Simulation summary

When the reaction Ru(PhEt)(Et-chd) → C16H21Ru* + H* (by C-H scission; Ru(PhEt)(Et-chd) = (1-ethyl-1,4-cyclohexadiene)(ethylbenzene)ruthenium) on amorphous WO3 slab with a surface OH density of 4.1 per nm², modeling the native oxide on tungsten (1.46 nm² slab cell, gas phase at 10 Pa) is calculated with transition-state theory on r2SCAN+rVV10 (remark: this method missed its lab check on sticking probabilities; a lower path may exist; an electron probably moves on adsorption; crowded by its periodic images; one patch of a glass that a learned potential made; the adsorbed molecule is an ion; the path was followed in a higher electronic state; with estimated vibrations), the log10 of the frequency factor for reaction of the adsorbed molecule in s⁻¹ at 250 °C is 12.4 and the common logarithm of the forward reaction rate coefficient (per second, from the adsorbed state) at 250 °C is -0.5.
We ran transition-state theory on optB88-vdW//r2SCAN+rVV10 on the reaction [C3H5O]* + MoCl5 → Cl* + [C3H5O]MoCl4 at a full inhibitor layer of acetone (bound by acetone → C3H5O* + ½ H2; 4.7 per nm²) on clean W(110) surface (1.48 nm² slab cell, gas phase at 10 Pa) (remark: not checked against measurements; each molecule is taken to wait as the bound ion; with estimated vibrations) and found that its activation energy from the local Arrhenius slope for gaseous product desorption at 400 °C is 1.63 eV and its base-10 logarithm of the product desorption rate constant in s⁻¹ at 400 °C is 8.0.
We ran optB88-vdW//r2SCAN+rVV10 on the reaction C6H5S* + H2 → PhSH + H* at a full inhibitor layer of benzenethiol (bound by PhSH → C6H5S* + ½ H2; 5.4 per nm²) on bare Cu(111) (1.48 nm² cell) (remark: r2SCAN+rVV10 missed its lab check on layers' densities and losses) and found that its E(adsorbed products) − E(separated reactants) is 0.35 eV, its E(separated products) − E(separated reactants) is 1.31 eV, its ΔE_rxn (separated reactants → separated products, surface annealed) is 0.78 eV and its reaction energy for desorption of the gaseous product is 0.95 eV.
We ran optB88-vdW//r2SCAN+rVV10 on the reaction Ru(EtCp)* + H2 → RuH* + EtCpH on TiN(111), with a full layer of O in the places of the next N, and H on one O in three, carrying the product of O-H* + Ru(EtCp)2 → O-Ru(EtCp)* + EtCpH (0.93 nm² supercell) (remark: not checked against measurements; a structure isn't fully relaxed; the precursor's own reaction is doubtful) and found that its E(adsorbed products) − E(separated reactants) is 0.56 eV, its E(separated products) − E(separated reactants) is 2.68 eV and its reaction energy for desorption of the gaseous product is 2.12 eV.
When Hf(NO3)4 adsorbed on a full inhibitor layer of acetic acid (bound by AcOH + OH* → C2H3O2* + H2O; 6.7 per nm²), less one molecule per cell, on a-HfO2 (6.7 OH/nm²) (1.19 nm² supercell) is calculated with transition-state theory on rev-vdW-DF2//r2SCAN+rVV10 (remark: not checked against measurements; one patch of a glass that a learned potential made; with estimated vibrations), the Arrhenius activation energy E_a,des for desorption of the intact molecule, T = 250 °C is 1.28 eV, the log10 of the rate constant for non-dissociative desorption in s⁻¹ at 150 °C is 5.5, the log10 of the rate constant for non-dissociative desorption in s⁻¹ at 250 °C is 8.4 and the log10 of the rate constant for non-dissociative desorption in s⁻¹ at 350 °C is 10.3.
We ran r2SCAN+rVV10 on the reaction C10H23Si* + H2O → C10H24OSi + H* at a full inhibitor layer of (dimethylamino)dimethyl(octyl)silane (bound by SiMe2(nOct)(NMe2) + H* → SiC10H23* + C2H7N; 2.8 per nm²) on a-SiO2 (4.1 OH/nm²) (1.45 nm² supercell) (remark: one patch of a glass that a learned potential made; the reference surface relaxed to a lower form; the slab has a lower form) and found that its transition-state Bader charge of the reacting Si atom is 3.01 e and its transition-state Bader charge of the reacting H atom is 0.67 e.
We ran transition-state theory on rev-vdW-DF2//r2SCAN+rVV10 on tricarbonyl(trimethylenemethane)ruthenium adsorbed on a full inhibitor layer of butyl(dimethylamino)dimethylsilane (bound by SiMe2(nBu)(NMe2) → SiC8H20N* + ½ H2; 1.9 per nm²) on bare Ru(0001) (1.57 nm² cell, gas at 10 Pa) (remark: not checked against measurements; it binds more strongly between the inhibitors; with estimated vibrations) and found that its log10 of the equilibrium site occupancy (fraction of sites) by the intact molecule at 250 °C, neglecting reactions is -12.6.
We ran ωB97M-V//r2SCAN+rVV10 on the reaction O-H* + Hf(MeCp)2Me(OMe) → O-Hf(MeCp)2Me* + MeOH (Hf(MeCp)2Me(OMe) = methoxo(methyl)bis(methylcyclopentadienyl)hafnium) on Si(100)-(2×1), with one OH and one H on each dimer, and every OH on the same side of the row (1.18 nm² cell) (remark: not checked against measurements) and found that its E(adsorbed products) − E(separated reactants) is -1.41 eV, its E(separated products) − E(separated reactants) is -0.69 eV and its reaction energy for desorption of the gaseous product is 0.72 eV.
We ran transition-state theory on optB88-vdW//r2SCAN+rVV10 on the reaction [C6H5O]* + MoCl5 → Cl* + [C6H5O]MoCl4 at a full inhibitor layer of phenol (bound by phenol → C6H5O* + H*; 1.7 per nm²), less one molecule per cell, on a-Si3N4 with 4.3 NH2/nm² and 4.3 NH/nm² (1.16 nm² slab cell, gas phase at 10 Pa) (remark: not checked against measurements; from a constrained structure, not a true saddle; its edge-sharing tetrahedra may be unusually reactive; its electronic state is in doubt; one patch of a glass that a learned potential made; the slab has a lower form; with estimated vibrations) and found that its common logarithm of the forward reaction rate coefficient (per second, from the adsorbed state) at 400 °C is -4.3.
We ran transition-state theory on ωB97M-V//r2SCAN+rVV10 on H2 adsorbed on product state of O-H* + Mo(C6H6)2 → O-Mo(C6H6)(C6H6·H)* on amorphous Ta2O5 with 4.7 OH per nm² (1.27 nm² slab cell, gas phase at 10 Pa) (remark: not checked against measurements; one patch of a glass that a learned potential made; the slab has a lower form) and found that its log10 of the equilibrium site occupancy (fraction of sites) by the intact molecule at 250 °C, neglecting reactions is -7.3.
When the initial uptake of MoF6 with no inhibitor on bare Ta(110) versus amorphous Si3N4 with 4.3 NH2 and 4.3 NH per nm² (precursor at 10 Pa) is calculated with transition-state theory on optB88-vdW//r2SCAN+rVV10 (no better than guessing on published processes) (remark: r2SCAN+rVV10 missed its lab check on sticking probabilities; first steps on ideal surfaces, not a film's selectivity; one patch of a glass that a learned potential made; the limits are for a further step that takes 1 s or no time; the slab has a lower form; this approach missed its lab check on selectivity; uptake on Ta(110) may be too high), the lower limit of log10 r_uptake(Ta(110)) − log10 r_uptake(Si3N4) at 550 °C is 1.4 and the upper limit of log10 of the uptake rate on Ta(110) over that on Si3N4 at 550 °C is 2.4.
We ran transition-state theory on optB88-vdW//r2SCAN+rVV10 on AlCl3 adsorbed on a full inhibitor layer of aniline (bound by aniline → C6H6N* + ½ H2; 2.6 per nm²), less one molecule per cell, on clean Mo(110) surface (1.54 nm² slab cell, gas phase at 10 Pa) (remark: not checked against measurements; with estimated vibrations) and found that its log10 of the equilibrium site occupancy (fraction of sites) by the intact molecule at 250 °C, neglecting reactions is 0.0.
We ran transition-state theory on optB88-vdW//r2SCAN+rVV10 on the reaction Si-H* + Ru(dmbd)(CO)3 → Si-Ru(CO)3(dmbd·H)* (Ru(dmbd)(CO)3 = tricarbonyl(2,3-dimethylbutadiene)ruthenium) on (2×1)-reconstructed Si0.5Ge0.5(100) with each dimer atom capped by one H (1.22 nm² slab cell, gas phase at 10 Pa) (remark: r2SCAN+rVV10 missed its lab check on sticking probabilities; one random arrangement of the alloy; the saddle may be that of another motion; with estimated vibrations) and found that its common logarithm of the forward reaction rate coefficient (per second, from the adsorbed state) at 250 °C is -0.2.
We ran optB88-vdW//r2SCAN+rVV10 on the reaction O-H* + MoCl5 → O-MoCl4* + HCl at a full inhibitor layer of bis(dimethylamino)dimethylsilane (bound by SiMe2(NMe2)2 + H* → SiC4H12N* + C2H7N; 2.0 per nm²), less one molecule per cell, on amorphous MoO3 with an OH density of 4.1 nm⁻², as a model of native Mo oxide (1.46 nm² supercell) (remark: not checked against measurements; one patch of a glass that a learned potential made; the reference layer relaxed to a lower form; the top may be a constrained point on the way into the layer) and found that its saddle-point energy relative to the isolated reactants is -1.14 eV and its inhibitor-induced shift in transition-state energy (inhibited minus uninhibited surface, each at its best site) is -0.70 eV.
We ran rev-vdW-DF2//r2SCAN+rVV10 on the reaction Ru(PhEt)(Et-chd·H)* + H2 → RuH(PhEt)(Et-chd·H)* + H* (with that H on an atom that held the fragment) on hydroxylated monoclinic ZrO2(-111), with 4.5 bridging OH per nm², carrying the product of O-H* + Ru(PhEt)(Et-chd) → O-Ru(PhEt)(Et-chd·H)* (1.33 nm² supercell) (remark: not checked against measurements; the reference surface relaxed to a lower form; the surface rearranged as it relaxed) and found that its adsorbed-product state energy with respect to the isolated reactants (with annealing of the surface) is -0.12 eV.
We ran transition-state theory on optB88-vdW//r2SCAN+rVV10 on TiCl4 adsorbed on a full inhibitor layer of (dimethylamino)trimethylsilane (bound by SiMe3(NMe2) + H* → SiC3H9* + C2H7N; 3.4 per nm²), less one molecule per cell, on amorphous TiO2 with 4.1 OH per nm² (1.46 nm² cell) (remark: not checked against measurements; it binds more strongly between the inhibitors; one patch of a glass that a learned potential made; rates may be too high at low temperature; with estimated vibrations) and found that its Arrhenius activation energy E_a,des for desorption of the intact molecule, T = 250 °C is 0.95 eV, its log10 of the rate constant for non-dissociative desorption in s⁻¹ at 150 °C is 6.8, its log10 of the rate constant for non-dissociative desorption in s⁻¹ at 250 °C is 8.9 and its log10 of the rate constant for non-dissociative desorption in s⁻¹ at 350 °C is 10.4.